Calculated properties

Hf3Ta5V4 (space group I4mm)
functional: HSE06 hybrid DFT
enthalpy of formation: 0.1 eV/atom

ZnCuMgAu (space group F-43m, #216)
functional: DFT (PBEsol)
enthalpy of formation: -0.2 eV/atom

WZrN2 (space group P-6, #174)
functional: PET-MAD-S 1.6 (machine-learned potential)
enthalpy of formation: -1.1 eV/atom

ScLu3S3O4 (space group Amm2, #38)
functional: optB86b-vdW
remark: doubtful: it includes the strain energy of another functional's geometry
enthalpy of formation: -3.0 eV/atom

AlPtCoTi (space group I-4m2, #119)
functional: r2SCAN-L
enthalpy of formation: -0.7 eV/atom

ordered Mo1.5W1.5Pt (space group C2, #5)
functional: MACE-MPA-0 (machine-learned potential)
enthalpy of formation: 0.0 eV/atom

AuPdV2S4 (space group P-3m1, #164)
functional: DFT-LDA
remark: doubtful: it includes the strain energy of another functional's geometry
enthalpy of formation: -0.9 eV/atom

ZrHfCN (space group Pmm2, #25)
functional: r2SCAN meta-GGA
enthalpy of formation: -1.4 eV/atom

TaLi3S4 (space group P-43m, #215)
functional: DFT (PBEsol)
enthalpy of formation: -1.2 eV/atom

Ti2WAl9 (space group Fmmm)
functional: r2SCAN+D3(BJ)
enthalpy of formation: -0.4 eV/atom

InGaAs2 (space group R-3m)
functional: PET-OMat-S (machine-learned potential)
enthalpy of formation: -0.1 eV/atom

GaZnCuSr (space group R3m, #160)
functional: r2SCAN meta-GGA
enthalpy of formation: -0.3 eV/atom